HISS+SOC gives La2PdCuGe2 in P-6m2 (on the lattice of La2NiCuGe2) a theoretical band gap of 0.00 eV.
r2SCAN meta-GGA gives Cu2TiTe3 in Imm2 a softest optical mode frequency at q = 0 (negative if unstable) of 42.42 cm⁻¹.